First-principles data

We ran revPBE on Zn2ScAl3O8 in Cm (remark: doubtful: it includes the strain energy of another functional's geometry) and found that its E_f is -2.50 eV/atom.
We ran HSE06@PBE on BiF3 in Fm-3m and found that its calculated band gap is 6.09 eV.
When LaO4Ta in P2/c is calculated with PBE, the average La-site bond length (6 nearest neighbors) is 2.473 angstrom.
We ran LDA on N3Ta2V in P-6 (-2.25% (0001) biaxial strain, out-of-plane dimension fixed) and found that its total energy per atom referenced to zero strain is 27.40 meV atom⁻¹ and its average in-plane stress (σ_xx + σ_yy)/2 (tensile > 0) is -19.52 GPa.
We ran PBEsol on a nanosheet of MoS4W (-1% in-plane biaxial strain) and found that its VBM depth below vacuum is 5.85 eV.
We ran HSE06@PBE on Al4PAsSb2 in Cm (+2% biaxial strain in the (100) plane, other dimensions held) and found that its calculated band gap is 0.92 eV.
We ran PBE+D3(BJ) on TaMoS2Se2 in P-6m2 and found that its C33 is 64.19 GPa and its C44 is 14.31 GPa.
When Ge8SSe7 in Pm (-1.5% (001) biaxial strain) is calculated with rev-vdW-DF2, the V/N is 22.6 Å^3/atom.